MnRhO<sub>4</sub> (#109) by r²SCAN -> max. atomic moment 2.38 Bohr magnetons, magnetization 0.00 T, energy gain of the FM state over the most stable alternative spin configuration -5 meV per magnetic atom